Simulation summary

At the GGA-PBEsol level, Al3BP3As [Pmm2] (+0.75% biaxial strain in the (001) plane) shows a strain-induced change in total energy of 0.960 meV per atom and an average in-plane stress (σxx + σyy)/2 (tensile > 0) of 1.100 GPa.
According to r2SCAN meta-GGA, ordered Cd0.25Zn0.75Se0.5Te0.5 [Cm] (+3.6% biaxial strain in the (001) plane, other dimensions held) has a calculated bandgap of 0.9 eV.
At the r2SCAN meta-GGA level, HgN2 [C2/m] shows an a-axis length of 3.557 Å, a density ρ of 4.821 g/cc, an average nearest-neighbor distance of 1.871 Å and a lattice parameter β (conventional cell) of 96.06 °.
According to r2SCAN meta-GGA, Al4InNPAs3 [Cm] (remark: without LO-TO splitting) has a highest optical phonon frequency at Γ of 698 cm-1.
At the GGA-PBEsol level, ScLa2 [C2/c] shows a DOS near EF (about ±0.2 eV) of 1.823 states/eV per atom, a direction-averaged Drude plasma frequency of 3.322 eV and a (ρλ)_avg over directions of 12.25 10⁻¹⁶ Ω m².
According to r2SCAN+rVV10, V2PdN [R3m] has a formation enthalpy of -0.8 eV per atom.
According to GGA-PBEsol, NbVTa2 [Fm-3m] has a formation enthalpy of 0.0 eV per atom.
In the lab, MoTe2 (P63/mmc) shows a band gap of 1.0 eV (2H). According to GW (G₀W₀@PBEsol), 2H-molybdenum ditelluride [P63/mmc] has a calculated bandgap of 1.0 eV.
According to DFT-LDA, CaCuAsN [P4/nmm] has a volume per atom of 15 Å^3/atom.
According to GGA-PBEsol, TaMoPd2 [Cmmm] has a volume per atom of 15 Å^3/atom.
At the HSE06+D3(BJ) level, ordered ScOI0.75Br0.25 [Cm] shows a calculated bandgap of 3.1 eV.
According to PET-MAD-S 1.6 (machine-learned potential), Ta5Zn [P-62m] has a volume per atom of 18 Å^3/atom.